First-principles data

Task: estimate the PBEsol result for PdPtSe₄ (palladium platinum selenide) [Pca2₁, orthorhombic] (2/2 SL).
Answer: Pt–neighbour distance averaged over the 6 closest atoms 2.538 Å